DFT results

At the r2SCAN meta-GGA level, Ca5GeP2 (space group C2/c, No. 15) shows a ΔEf of -1.10 eV per atom.
According to r2SCAN meta-GGA, Cu4O3Zn (space group C2, No. 5) has a ΔEf of -0.74 eV per atom.
At the r2SCAN meta-GGA level, AgAuIn2Te4 (space group P-42m, No. 111) shows a ΔEf of -0.34 eV per atom.
At the HSEsol level, F2MgMn2Na2P2 (space group I4/mmm, No. 139) shows a ΔEf of -1.67 eV per atom.
At the r2SCAN+rVV10 level, MgSbTe (space group Pm, No. 6) shows a ΔEf of -0.66 eV per atom.
According to r2SCAN meta-GGA, BaCu3Ga5 (space group I4mm, No. 107) has a ΔEf of -0.23 eV per atom.
At the r2SCAN+rVV10 level, InGa3Se6 (space group Pc) shows a ΔEf of -0.68 eV per atom.
At the r2SCAN+U+rVV10 level, Fe2I3Te (space group Cm, No. 8) shows a ΔEf of -0.20 eV per atom.
According to r2SCAN+U, Fe11O20Ti4 (space group C2/c, No. 15) has a ΔEf of -2.13 eV per atom.
According to r2SCAN meta-GGA, aluminium fluoride (AlF3) (space group Pnma, No. 62) has a ΔEf of -3.60 eV per atom. Experiment gives AlF3 (R-3c) a formation enthalpy of -1504 kJ/mol, or -3.897 eV/atom (298 K).
According to r2SCAN+rVV10, FNbO4Se (space group Pca21, No. 29) has a ΔEf of -2.11 eV per atom.
At the r2SCANh level, Li3Mo4N3O5 (space group P63mc, No. 186) shows a ΔEf of -1.61 eV per atom.
At the r2SCAN meta-GGA level, Ga2RuO5 (space group P-1) shows a ΔEf of -1.64 eV per atom.
According to r2SCAN meta-GGA, Ta2V4InSn (space group P4/mmm) has a ΔEf of -0.10 eV per atom.
According to r2SCAN meta-GGA, Cr2Si (space group P31m, No. 157) has a ΔEf of -0.11 eV per atom.
At the r2SCAN+U+rVV10 level, CrF7V (space group Cm, No. 8) shows a ΔEf of -2.69 eV per atom.
According to r2SCAN meta-GGA, NiMo6S8 (space group P-1) has a ΔEf of -0.70 eV per atom.
At the r2SCAN+rVV10 level, Cd2Zn5Fe2S10 (space group P21) shows a ΔEf of -0.78 eV per atom.
At the r2SCAN meta-GGA level, GaHf2InMn6Zr2 (space group P2, No. 3) shows a ΔEf of -0.26 eV per atom.
According to r2SCAN meta-GGA, PSe6Sr2Y (space group Cmc21, No. 36) has a ΔEf of -1.50 eV per atom.
According to LAK, Ba2P4Si (space group I-42d, No. 122) has a ΔEf of -0.94 eV per atom.
According to r2SCAN meta-GGA, Mn4Si3 (space group I222, No. 23) has a ΔEf of -0.28 eV per atom.
At the r2SCAN+rVV10 level, AuGeP (space group P213) shows a ΔEf of -0.03 eV per atom.
According to r2SCAN+rVV10, GeSb2Se5 (space group P21/m, No. 11) (no spin) has a ΔEf of -0.28 eV per atom.
At the r2SCAN+U+rVV10 level, FeReF7 (space group Fmmm) shows a ΔEf of -2.36 eV per atom.
According to r2SCAN+rVV10, lithium iodide (LiI) (space group Fm-3m, No. 225) has a ΔEf of -1.36 eV per atom. When it is measured, the formation enthalpy is -271 kJ/mol, or -1.4 eV/atom (cubic).
According to HSE06 hybrid DFT, B3N8P3 (space group Cc, No. 9) has a ΔEf of -0.72 eV per atom.
At the r2SCAN meta-GGA level, Ca3Nb3O12TiY (space group Pc, No. 7) shows a ΔEf of -3.16 eV per atom.
According to r2SCAN meta-GGA, RuSiTi2 (space group R-3m, No. 166) has a ΔEf of -0.64 eV per atom.
According to r2SCAN+rVV10, Au2F6O2 (space group C2221, No. 20) has a ΔEf of -0.91 eV per atom.
At the r2SCAN+rVV10 level, Mg2Sc2Te5 (space group C2/c, No. 15) shows a ΔEf of -1.22 eV per atom.
According to r2SCAN+rVV10, F4Ga2Te (space group P21/c, No. 14) has a ΔEf of -2.29 eV per atom.